According to r²SCAN+rVV10, a 2D slab of PbSe [Cmcm, no. 63] (3 layers) has a cleavage energy E_cl of 0.50 J/m².

According to DFT (PBEsol), a neutral Si-on-Co antisite in HfCoNiSi2 [I-4m2] (25-atom cell) has a D(E) averaged from about 0.4 eV below to about 0.4 eV above E_F of 0.557 states/eV per atom, a spin polarization near the Fermi level of -2.73 % and a maximum local spin moment of 0.180 μ_B.

According to r2SCAN meta-GGA, a (10-10)-oriented Ti2CN surface [R-3m, no. 166] (4.3 Å film) has a D(E) averaged from about 0.2 eV below to about 0.2 eV above E_F of 0.731 states/eV per atom.

According to DFT (PBEsol), a (100)-oriented KCoMnAs2 surface [I-4m2, no. 119] (7.6 Å film) has a work function Φ of 3.79 eV.